1T-platinum ditelluride; vdW-DF3-opt2; mass density 9.98 g cm⁻³; formation energy ΔE_cp relative to the most competing phases -74 meV/atom; D(E_F) 0.46 per eV per atom [experimental value: density = 10.16 g/cm³ (moncheite)]